r²SCAN gives GaP (F4̄3m, no. 216) (tensile loading in the [110] direction, uniaxial stress state) a minimum Ga–P distance at maximum stress among atoms that are neighbors in the unstrained crystal of 2.34 Å and a length of the longest original Ga–P bond at the stress maximum of 2.64 Å.